DFT results

rhombohedral InSbSe2 (R3m) by optB88-vdW (remark: doubtful: it includes the strain energy of another functional's geometry) → formation energy -0.31 eV per atom
tetragonal Ca2SnPbAsP (P4mm), (001) plane strained biaxially by +3%, remaining dimensions unchanged by r2SCAN → density of states within about 0.2 eV of the Fermi level 0.246 states/eV per atom, energy relative to the unstrained cell 17.75 meV/atom, mean in-plane stress, positive in tension 3.196 GPa
CrAlF6 (P4/mmm), P4/mmm order with 67% unlike pairs by HISS (remark: doubtful: it includes the strain energy of another functional's geometry) → energy relative to the Fm-3m order 10.17 meV/atom
titanite-type CaGe2O5 (C2/c) by PBEsol → theoretical band gap 2.69 eV
CaTaNO2 (P4/mmm) by r2SCAN → hole mass (harmonic mean over directions) 0.308 m_e, shear modulus (Hill average) 128.2 GPa, Young's modulus (Hill average) 321.6 GPa, elastic constant C11 459.0 GPa, elastic constant C12 89.12 GPa
triclinic In2Ga2B4AsP7 (P1), ordered, space group P1, 17% unlike pairs by PBEsol0 (remark: doubtful: it includes the strain energy of another functional's geometry) → energy relative to the P1 order with 32% unlike pairs 5.115 meV/atom
rhombohedral CdSiO3 (cadmium metasilicate) (R-3), at the lattice parameters of ZnSiO3 by PET-OMat-S (machine-learned potential) → elastic constant C44 67.12 GPa, Poisson's ratio (Hill average) 0.368, longitudinal speed of sound in a polycrystal 7.944 km/s, transverse speed of sound in a polycrystal 3.627 km/s, elastic Debye temperature 577.8 K
FeSi-type cobalt monogermanide, (001) biaxial strain, ε = -1.2% by r2SCAN → energy relative to the unstrained cell 3.251 meV/atom, mean in-plane stress, positive in tension -3.575 GPa
orthorhombic SbB3N4 (Amm2) by PBEsol → volume 11.9 Å³ per atom
BaKBiTe3 (P21/m) by PBEsol → mean electron effective mass 0.27 electron masses
tetragonal intermetallic ZrSn2 (I41/amd), at the lattice parameters of ZrIn2 by r2SCAN → theoretical band gap 0.00 eV
CsNiRhCl6 (P-31m) by HSE06 → theoretical band gap 0.00 eV
rhombohedral Ga2Al5P4As3 (R3m), (10-10) biaxial strain, ε = +0.5% by HSE06 → theoretical smallest direct gap 2.526 eV, energy relative to the unstrained cell 0.542 meV/atom, mean in-plane stress, positive in tension 0.857 GPa
Cs3H2F (I4/mmm) by PBEsol → lowest optical phonon at the zone centre (negative if imaginary) 32.10 cm⁻¹, onset of strong absorption (10 per μm) 3.606 eV, reflectance at 589 nm 10.14 %, refractive index at 589 nm 1.935, extinction coefficient at 589 nm 0.000, refractive index at 193 nm 1.663
monoclinic Y3AsS (P21/m), at the lattice parameters of Sc3AsS by HSE06 → density of states within about 0.2 eV of the Fermi level 0.446 states/eV per atom
trigonal InAl5P3Sb3 (P3m1), (0001) biaxial strain, ε = +0.8% by r2SCAN → strain normal to the (0001) plane -0.397 %
Pb4SSe2Te (F222) by HSE06 (remark: doubtful) → extinction coefficient at 589 nm 1.386
orthorhombic Hf2TiSiO8 (Cmm2), (001) biaxial strain, ε = -2% by PBEsol (remark: without LO-TO splitting) → highest zone-center phonon frequency 875 cm⁻¹
tetragonal ordered Cd0.5Zn0.5Se0.25Te0.75 (P-4m2) by AK13 → mean electron effective mass 0.17 electron masses
K3AsP2 (C2/c) by PBEsol → theoretical band gap 0.56 eV
orthorhombic BaCr3O4 (barium chromium oxide) (Cmmm) by PBEsol (remark: not the ground state) → net magnetic moment 1.34 μB per atom
Zr2CrAg (P4/mmm) by WC → density of states within about 0.2 eV of the Fermi level 1.052 states/eV per atom, mean Fermi velocity 2.976 10⁵ m/s
monoclinic RbInI4O12 (C2), (001) biaxial strain, ε = +0.5% by M06-HF → theoretical smallest direct gap 11.11 eV
1T-hafnium diselenide by r2SCAN+D3(BJ) → formation energy -1.56 eV per atom
monoclinic TiS3 (titanium trisulfide) (P21/m), [100], [010] shear strain component = +1.8% by rev-vdW-DF2 (remark: doubtful: the gap is so narrow that the bands may be inverted) → mean electron effective mass 0.86 electron masses
CsBe2I5 (C2) by HSE06 → theoretical band gap 5.10 eV
rhombohedral Ag2Ni3TaO8 (silver nickel tantalum oxide) (R-3m) by PBE+U → formation energy -1.40 eV per atom
tetragonal LiLuH4 (lithium lutetium hydride) (I41/a) by HSE06 → mean electron effective mass 0.49 electron masses
tetragonal ordered Zr0.5Ti0.5GeO4 (I-4), (001) biaxial strain, ε = -1.2% by HSE06 → volume 9.8 Å³ per atom
Nb3Al (P4/mmm) by PBEsol → volume 17.0 Å³ per atom
monoclinic SbSe2 (C2/m), (001) biaxial strain, ε = +1% by r2SCAN+D3(BJ) → volume 28.7 Å³ per atom
monoclinic GaVO4 (gallium vanadate) (P2/c), at the lattice parameters of GaTaO4 by r2SCAN → theoretical smallest direct gap 1.733 eV